DFT results

The Cr interstitial in Pb₂ZrTiO₆ (lead zirconate titanate 50/50) in #160 was studied in r2SCAN, where its Bader charge of the Cr atom (defect charge 0) equals 1.18 e.
Within r2SCAN, a Cr dopant on an Al site in InAlP₂ in #115 is found to have a Bader charge of the Cr atom (defect charge +1) of 1.14 e, a Bader charge of the Cr atom (defect charge 0) of 1.13 e, a Bader charge of the Cr atom (defect charge -1) of 1.03 e and a Bader charge of the Cr atom (defect charge -2) of 0.84 e.